Calculated properties

| formula | case | theory | WBI(Si–O_leaving) | IAO atomic charge at the Si centre [e] | IAO charge on the leaving O [e] | Wiberg bond index (WBI) for the incipient Si–O bond |
|---|---|---|---|---|---|---|
| first transition state in the aqueous cleavage of the Si-O bond of Si(OH)2F-OSi(OH)3 (a cluster model of SiO2) by acid hydrolysis with H3O⁺ | 3 further explicit waters, etchant at 1 mol/L, associative path; at this point: Si-O forms | ωB97M-V/SMD//B3LYP-D4 | 0.70 | 1.97 | -1.02 | 0.24 |